First-principles data

diamond-cubic germanium, Pd_i migration, path: the lowest for long-range travel, charge 0 by HSE06 (remark: the same calculation in r2SCAN missed its lab check) => lowest principal value of the migration dipole tensor, P_saddle − ⟨P_ground⟩ with the ground state averaged over its orientations (positive when it dilates the lattice) -1.8 eV, middle eigenvalue of ΔP = P_saddle − ⟨P_ground state⟩, with ⟨ ⟩ the average over orientations (positive for lattice expansion) -1.2 eV, ΔP_max, largest principal elastic dipole of the transition state after subtracting the orientation-averaged ground-state dipole (positive for dilatation of the crystal) -0.6 eV
alpha-aluminium oxide (R-3c, #167), Ge_i migration, path: the lowest for long-range travel within one plane, charge 0 by PBEsol (remark: not checked against measurements) => lowest principal value of the migration dipole tensor, P_saddle − ⟨P_ground⟩ with the ground state averaged over its orientations (positive when it dilates the lattice) -6.7 eV, middle eigenvalue of ΔP = P_saddle − ⟨P_ground state⟩, with ⟨ ⟩ the average over orientations (positive for lattice expansion) 8.7 eV, ΔP_max, largest principal elastic dipole of the transition state after subtracting the orientation-averaged ground-state dipole (positive for dilatation of the crystal) 24.2 eV
wurtzite gallium(III) nitride, Zn_i migration, path: the lowest for long-range travel within one plane, charge +2 by HSE06 (remark: a rival form or path lies close; not checked against measurements) => lowest principal value of the migration dipole tensor, P_saddle − ⟨P_ground⟩ with the ground state averaged over its orientations (positive when it dilates the lattice) 0.0 eV, middle eigenvalue of ΔP = P_saddle − ⟨P_ground state⟩, with ⟨ ⟩ the average over orientations (positive for lattice expansion) 5.0 eV, ΔP_max, largest principal elastic dipole of the transition state after subtracting the orientation-averaged ground-state dipole (positive for dilatation of the crystal) 11.0 eV
cubic Y2O3 (Ia-3), Cl migration by the vacancy mechanism, path: the lowest for long-range travel, on O's site, paired with a vacancy of O, charge +3 by HSE06 (remark: a rival form or path lies close; not checked against measurements) => lowest principal value of the migration dipole tensor, P_saddle − ⟨P_ground⟩ with the ground state averaged over its orientations (positive when it dilates the lattice) -0.6 eV, middle eigenvalue of ΔP = P_saddle − ⟨P_ground state⟩, with ⟨ ⟩ the average over orientations (positive for lattice expansion) 3.6 eV, ΔP_max, largest principal elastic dipole of the transition state after subtracting the orientation-averaged ground-state dipole (positive for dilatation of the crystal) 13.3 eV
diamond cubic elemental silicon, Cl_i migration, path: the lowest for long-range travel, charge +1 by DD-r²SCAN (remark: the same calculation in r2SCAN missed its lab check) => lowest principal value of the migration dipole tensor, P_saddle − ⟨P_ground⟩ with the ground state averaged over its orientations (positive when it dilates the lattice) -3.8 eV, middle eigenvalue of ΔP = P_saddle − ⟨P_ground state⟩, with ⟨ ⟩ the average over orientations (positive for lattice expansion) 0.3 eV, ΔP_max, largest principal elastic dipole of the transition state after subtracting the orientation-averaged ground-state dipole (positive for dilatation of the crystal) 8.7 eV
fluorite-type cobalt disilicide, cobalt-vacancy-assisted migration of cobalt-site magnesium, path: the lowest for long-range travel by r²SCAN (remark: not checked against measurements) => lowest principal value of the migration dipole tensor, P_saddle − ⟨P_ground⟩ with the ground state averaged over its orientations (positive when it dilates the lattice) 0.7 eV, middle eigenvalue of ΔP = P_saddle − ⟨P_ground state⟩, with ⟨ ⟩ the average over orientations (positive for lattice expansion) 7.6 eV, ΔP_max, largest principal elastic dipole of the transition state after subtracting the orientation-averaged ground-state dipole (positive for dilatation of the crystal) 9.6 eV
ferroelectric orthorhombic hafnium dioxide, In_i migration, path: the lowest for long-range travel along one line, charge +3 by r²SCAN (remark: depends on the cell's size; not checked against measurements) => lowest principal value of the migration dipole tensor, P_saddle − ⟨P_ground⟩ with the ground state averaged over its orientations (positive when it dilates the lattice) -16.1 eV, middle eigenvalue of ΔP = P_saddle − ⟨P_ground state⟩, with ⟨ ⟩ the average over orientations (positive for lattice expansion) -0.6 eV, ΔP_max, largest principal elastic dipole of the transition state after subtracting the orientation-averaged ground-state dipole (positive for dilatation of the crystal) 20.7 eV
hcp cobalt metal, cobalt-vacancy-assisted migration of cobalt-site molybdenum, path: the lowest for long-range travel by PBEsol (remark: a rival form or path lies close; the same calculation in RPBE missed its lab check) => lowest principal value of the migration dipole tensor, P_saddle − ⟨P_ground⟩ with the ground state averaged over its orientations (positive when it dilates the lattice) -2.0 eV, middle eigenvalue of ΔP = P_saddle − ⟨P_ground state⟩, with ⟨ ⟩ the average over orientations (positive for lattice expansion) 4.4 eV, ΔP_max, largest principal elastic dipole of the transition state after subtracting the orientation-averaged ground-state dipole (positive for dilatation of the crystal) 7.1 eV
4H-carborundum, Ti_i migration, path: the lowest for long-range travel within one plane, charge +2 by HSE06 (remark: the supercell may bias an open shell's anisotropy; not checked against measurements) => lowest principal value of the migration dipole tensor, P_saddle − ⟨P_ground⟩ with the ground state averaged over its orientations (positive when it dilates the lattice) -10.5 eV, middle eigenvalue of ΔP = P_saddle − ⟨P_ground state⟩, with ⟨ ⟩ the average over orientations (positive for lattice expansion) 0.0 eV, ΔP_max, largest principal elastic dipole of the transition state after subtracting the orientation-averaged ground-state dipole (positive for dilatation of the crystal) 24.2 eV
Rh (Fm-3m), Re migration by the vacancy mechanism, path: the lowest for long-range travel, on Rh's site, paired with a vacancy of Rh by PBEsol (remark: a rival form or path lies close; this method missed its lab check) => lowest principal value of the migration dipole tensor, P_saddle − ⟨P_ground⟩ with the ground state averaged over its orientations (positive when it dilates the lattice) -0.9 eV, middle eigenvalue of ΔP = P_saddle − ⟨P_ground state⟩, with ⟨ ⟩ the average over orientations (positive for lattice expansion) 2.1 eV, ΔP_max, largest principal elastic dipole of the transition state after subtracting the orientation-averaged ground-state dipole (positive for dilatation of the crystal) 12.8 eV
beta-gallia, Cl_i migration, path: the lowest for long-range travel along one line, charge -1 by HSE06 (remark: a rival form or path lies close; not checked against measurements) => lowest principal value of the migration dipole tensor, P_saddle − ⟨P_ground⟩ with the ground state averaged over its orientations (positive when it dilates the lattice) -4.2 eV, middle eigenvalue of ΔP = P_saddle − ⟨P_ground state⟩, with ⟨ ⟩ the average over orientations (positive for lattice expansion) -1.3 eV, ΔP_max, largest principal elastic dipole of the transition state after subtracting the orientation-averaged ground-state dipole (positive for dilatation of the crystal) 6.7 eV
beta-trisilicon tetranitride (P63/m, #176), Ag_i migration, path: the lowest for long-range travel along one line, charge 0 by HSE06 (remark: the supercell may bias an open shell's anisotropy; not checked against measurements) => lowest principal value of the migration dipole tensor, P_saddle − ⟨P_ground⟩ with the ground state averaged over its orientations (positive when it dilates the lattice) -0.6 eV, middle eigenvalue of ΔP = P_saddle − ⟨P_ground state⟩, with ⟨ ⟩ the average over orientations (positive for lattice expansion) 0.3 eV, ΔP_max, largest principal elastic dipole of the transition state after subtracting the orientation-averaged ground-state dipole (positive for dilatation of the crystal) 0.3 eV